formula & space group & case & theory & result \\
\hline
orthorhombic ScZr$_{7}$ & Immm & - & r²SCAN & ρ$_{ph}$(300 K) along the best-conducting direction (r2SCAN, SOC-corrected where applicable) 54.58 μΩ·cm \\
hexagonal Sc$_{2}$InS & P6$_{3}$/mmc & spin-orbit: if heavy & r²SCAN & ρ$_{ph}$(300 K) along the best-conducting direction (r2SCAN, SOC-corrected where applicable) 29.97 μΩ·cm; maximum-to-minimum directional resistivity ratio from r2SCAN with any spin-orbit coupling correction 2.17; ρ$_{ph}$(77 K) from Ziman's formula (r2SCAN, with any SOC correction) 6.25 μΩ·cm; phonon-limited TCR at room temperature (r2SCAN, including any SOC correction) 0.363 % per K; electron transport relaxation time τ$_{tr}$ at room temperature (Drude model, r2SCAN, incl. any SOC correction) 11.4 fs; ω$_{p}$ (r2SCAN + SOC correction, if any) 3.42 eV \\
orthorhombic YCoAl$_{2}$ & Cmcm & - & r²SCAN & ρ$_{ph}$(300 K) along the best-conducting direction (r2SCAN, SOC-corrected where applicable) 25.87 μΩ·cm \\
orthorhombic Y$_{2}$Cu$_{2}$Ge$_{3}$ & Cmcm & - & r²SCAN & ρ$_{ph}$(300 K) along the best-conducting direction (r2SCAN, SOC-corrected where applicable) 26.54 μΩ·cm \\
tetragonal ZrTiN$_{2}$ & P4/mmm & - & r²SCAN & ρ$_{ph}$(300 K) along the best-conducting direction (r2SCAN, SOC-corrected where applicable) 22.09 μΩ·cm \\
orthorhombic Ti$_{3}$GaO & Cmcm & - & r²SCAN & ρ$_{ph}$(300 K) along the best-conducting direction (r2SCAN, SOC-corrected where applicable) 27.02 μΩ·cm \\
Nb$_{2}$BS MAX phase & - & - & r²SCAN & ρ$_{ph}$(300 K) along the best-conducting direction (r2SCAN, SOC-corrected where applicable) 17.20 μΩ·cm \\
orthorhombic Ti$_{4}$BN$_{2}$ & Cmcm & - & r²SCAN & ρ$_{ph}$(300 K) along the best-conducting direction (r2SCAN, SOC-corrected where applicable) 29.02 μΩ·cm \\
monoclinic Sr$_{2}$MgAg$_{2}$ & C2/c & - & r²SCAN & ρ$_{ph}$(300 K) along the best-conducting direction (r2SCAN, SOC-corrected where applicable) 18.87 μΩ·cm \\
rhombohedral ScZrAs$_{2}$ & R-3m & spin-orbit: if heavy & r²SCAN & ρ$_{ph}$(300 K) along the best-conducting direction (r2SCAN, SOC-corrected where applicable) 23.78 μΩ·cm; maximum-to-minimum directional resistivity ratio from r2SCAN with any spin-orbit coupling correction 1.10; ρ$_{ph}$(77 K) from Ziman's formula (r2SCAN, with any SOC correction) 3.52 μΩ·cm; temperature coefficient of the phonon-limited resistivity at room temperature 0.367 % per K; electron transport relaxation time τ$_{tr}$ at room temperature (Drude model, r2SCAN, incl. any SOC correction) 8.2 fs; ω$_{p}$ (r2SCAN + SOC correction, if any) 4.92 eV \\
B2 MgAg & Pm-3m & - & r²SCAN & ρ$_{ph}$(300 K) along the best-conducting direction (r2SCAN, SOC-corrected where applicable) 3.75 μΩ·cm \\
ZrTiC & Imma & spin-orbit: if heavy & r²SCAN & ρ$_{ph}$(300 K) along the best-conducting direction (r2SCAN, SOC-corrected where applicable) 35.33 μΩ·cm; maximum-to-minimum directional resistivity ratio from r2SCAN with any spin-orbit coupling correction 1.97; ρ$_{ph}$(77 K) from Ziman's formula (r2SCAN, with any SOC correction) 4.51 μΩ·cm; temperature coefficient of the phonon-limited resistivity at room temperature 0.427 % per K; electron transport relaxation time τ$_{tr}$ at room temperature (Drude model, r2SCAN, incl. any SOC correction) 27.1 fs; ω$_{p}$ (r2SCAN + SOC correction, if any) 1.97 eV \\